Computed values

crystal	symmetry	functional	ΔE<sub>f</sub> [eV/atom]
W2RuB2	Pnnm	r2SCAN meta-GGA	-0.3
Cr4Ga2CN	P-3m1	r2SCAN meta-GGA	-0.3
SrCa<sub>2</sub>Sc<sub>6</sub>O<sub>12</sub>	P-3	r2SCAN meta-GGA	-3.6
Ba<sub>2</sub>Mg<sub>6</sub>ZnIn	R-3m	r2SCAN meta-GGA	-0.1
TlRhNpSe<sub>3</sub>	Cmcm	r²SCAN+rVV10	-0.9
V<sub>13</sub>Pd<sub>3</sub>	Amm2	r2SCAN meta-GGA	-0.1
YScGa	Pnma	r2SCAN meta-GGA	-0.6
Y2Co2Zn3	C2/m	r2SCAN meta-GGA	-0.2
ZrSnSe<sub>4</sub>	P2/m	r²SCAN+rVV10	-0.9
Nb2V2W3	C2/m	r2SCAN meta-GGA	0.0
Sr2Pt4InGe3	P-4m2	r2SCAN meta-GGA	-0.8
CsFeMoF<sub>6</sub>	Imma	r²SCAN+U	-2.8
CsK<sub>2</sub>AcCl<sub>6</sub>	P2<sub>1</sub>/c	r²SCAN+rVV10	-2.5
LaMg<sub>6</sub>Cu<sub>2</sub>	P4/mmm	r2SCAN meta-GGA	-0.1
GdAgP<sub>4</sub>O<sub>12</sub>	P2<sub>1</sub>/c	r2SCAN meta-GGA	-2.4
Rb<sub>3</sub>CePu<sub>3</sub>S<sub>8</sub>	R-3m	r²SCAN+rVV10	-2.0